Calculated properties

r2SCAN+rVV10, averaged at 300 K predicts that RbBaP (space group F-43m) has a direction-averaged hole mass of 1.64 m_e.
a calculation of effective masses (r2SCAN on HSE06's structure, without spin-orbit coupling) gives AlAsO₄ (space group I4̄, No. 82) a direction-averaged hole mass of 10.35 m_e, an electron density-of-states effective mass of 0.56 m_e, a minimum directional electron effective mass of 0.55 m_e, a heaviest principal electron mass of 0.58 m_e, an interband spacing to the next-higher band at the electron band edge of 3.99 eV and a hole density-of-states effective mass of 14.89 m_e.